Calculated properties

DD-RSH-CAM with spin-orbit coupling predicts that monoclinic NaSrBO$_3$ (No. 14) has a calculated bandgap of 7.97 eV.